DFT results

crystal & space group & case & method & remark & result \\
\hline
RbTlMgF6 & Imma & - & r2SCAN & - & shortest Mg–F bond length 1.89 angstrom; shortest Tl–F bond length 2.15 angstrom; shortest Rb–F bond length 2.92 angstrom \\
Ag$_{2}$Pd$_{9}$Hf & P4/mmm, no. 123 & - & r2SCAN & - & plasma energy ħω_p 3.98 eV; rms band velocity at the Fermi level 3.55 ×10⁵ m/s; figure of merit ρ$_{0λ}$ 13.9 ×10⁻¹⁶ Ω m²; ω$_{p}$,min 3.97 eV; ħω_p (max) 3.99 eV; product of resistivity and electron mean free path along the most favourable axis 12.8 ×10⁻¹⁶ Ω m² \\
Al$_{4}$Ag$_{4}$Mg$_{5}$ & I4/m, no. 87 & - & r2SCAN & - & Ag 4d partial density of states at the Fermi level per eV per Ag atom 0.042; Al 3p partial density of states at the Fermi level per eV per Al atom 0.35 \\
CuMn$_{2}$P$_{2}$O$_{8}$ & P$\bar{1}$, no. 2 & - & r²SCAN+U & - & spin splitting between the valence band edges 0.93 eV; opposite-spin conduction band edge above the CBM 2.82 eV \\
Al$_{2}$Pt$_{3}$Sc$_{3}$ & P6$_{3}$/mcm, no. 193 & - & r2SCAN & - & ε$_{1}$ at 633 nm -2.5; imaginary relative permittivity (2nk) at 633 nm 16 \\
BaAsSe2 & C2 & - & r²SCAN+rVV10 & - & stiffness coefficient c$_{44}$ 6.0 GPa; stiffness coefficient c$_{55}$ 14.9 GPa; stiffness coefficient c$_{66}$ 2.3 GPa; stiffness coefficient c$_{15}$ -4.6 GPa; stiffness coefficient c$_{25}$ -1.6 GPa; stiffness coefficient c$_{35}$ 3.2 GPa \\
Ta$_{6}$ScC$_{3}$S$_{6}$ & C2/m, no. 12 & - & r2SCAN & - & avg. Bader charge (Sc) 1.83 e; avg. Bader charge (Ta) 1.84 e; avg. Bader charge (C) -2.04 e; avg. Bader charge (S) -1.13 e \\
AlPd$_{5}$ & P$\bar{6}$2m, no. 189 & - & r2SCAN & - & ε$_{1}$ at 633 nm -9.0; imaginary relative permittivity (2nk) at 633 nm 19 \\
RhFeCa$_{2}$O$_{6}$ & P$\bar{1}$, no. 2 & - & r²SCAN+U & - & stiffness coefficient c$_{45}$ 9.6 GPa; stiffness coefficient c$_{46}$ 9.6 GPa; stiffness coefficient c$_{56}$ 7.9 GPa \\
ScZr3Al8 & R3m & - & r2SCAN & - & Bader volume averaged over Sc sites 12.3 Å^3; Bader volume averaged over Zr sites 17.8 Å^3; Bader volume averaged over Al sites 18.3 Å^3 \\
Y2FeNiC & P4/mmm & - & r2SCAN & - & ε$_{1}$ at 633 nm 2.8; imaginary relative permittivity (2nk) at 633 nm 17 \\
C$_{10}$H$_{8}$CdN$_{6}$Se$_{2}$ & P2$_{1}$/c, no. 14 & - & r²SCAN+rVV10 & - & atomic volume 12 Å³ per atom \\
K2B4O5(OH)4 & Pbcn & - & r2SCAN & - & bulk modulus divided by modulus of rigidity 2.11; longitudinal acoustic velocity 4.87 km s⁻¹; v$_{t}$ 2.62 km s⁻¹; Debye-averaged speed of sound 2.93 km s⁻¹; θ$_{D}$ 395 K; κ$_{ph}$,min 1.2 W/(m·K) \\
NpSc$_{2}$Cs$_{3}$Te$_{6}$ & C2/m, no. 12 & - & r²SCAN+rVV10 & - & total magnetic moment per atom 0.0 μB/atom \\
Ga$_{4}$V$_{3}$ & P4/nmm, no. 129 & - & r2SCAN & - & bulk modulus 115 GPa \\
SnSr$_{2}$Se$_{3}$F$_{2}$ & Pnma, no. 62 & Mössbauer hyperfine parameters of 119Sn & r2SCAN & - & Sn Mössbauer isomer shift with respect to CaSnO$_{3}$ or SnO$_{2}$ 1.58 mm/s; quadrupolar splitting for Sn 1.13 mm/s; V$_{zz}$ at the Sn nucleus -13.3 ×10²¹ V/m²; asymmetry parameter of the electric field gradient at Sn 0.42 \\
ZnPd$_{6}$Sr$_{2}$B & R$\bar{3}$m, no. 166 & - & r2SCAN & - & volume-normalized absorption cross section of a small nanosphere in water (400–700 nm) 18 μm²/μm³; volume-normalized absorption cross section of a small nanosphere in water (700–1350 nm) 5.2 μm²/μm³ \\
WTl$_{3}$F$_{6}$ & C2/m, no. 12 & - & r²SCAN+U & - & CB effective mass m$_{e}$* at 2° from the a* direction 0.49 m_0; m$_{e}$* along b 0.58 m_0; effective mass of electrons at an angle of 2° to the crystallographic c axis 0.80 m_0 \\
Sr2RhZnN & P4/mmm & - & r2SCAN & metallic, and in good metals electrons carry most of the heat & bulk modulus divided by modulus of rigidity 1.85; longitudinal acoustic velocity 4.64 km s⁻¹; v$_{t}$ 2.60 km s⁻¹; Debye-averaged speed of sound 2.90 km s⁻¹; θ$_{D}$ 308 K; κ$_{ph}$,min 0.70 W/(m·K) \\
Sc$_{2}$Ba$_{9}$Si$_{6}$O$_{24}$ & R$\bar{3}$, no. 148 & - & r2SCAN & - & m$_{e}$* (∥ ab) 2.7 m_0; electron mass parallel to the c-axis 3.6 m_0 \\
LaScAu4 & P4/mmm & - & r2SCAN & - & Im ε$_{inter}$ at ħω = 0.5 eV 54; Im ε$_{inter}$ at ħω = 0.75 eV 23; Im ε$_{inter}$ at ħω = 1 eV 22; Im ε$_{inter}$ at ħω = 1.25 eV 26; Im ε$_{inter}$ at ħω = 1.5 eV 28; Im ε$_{inter}$ at ħω = 2 eV 12 \\
YRh2PdGa4 & R-3m & - & r2SCAN & - & V$_{zz}$ at the Y nucleus 2.17 ×10²¹ V/m²; asymmetry parameter of the electric field gradient at Y 0.00 \\
MnSnO4 & I41md & - & r²SCAN+U & - & pressure coefficient of the band gap dE_g/dP 33.5 meV/GPa; calculated dE_g/d ln V -7.21 eV; calculated direct band gap deformation potential ∂E$_{g}$,dir/∂ln V -6.63 eV; logarithmic derivative of the magnetic moment with respect to volume 0.62; K 215 GPa \\
MnHgI$_{3}$ & P$\bar{1}$, no. 2 & - & r²SCAN+U+rVV10 & - & atomic volume 38 Å³ per atom \\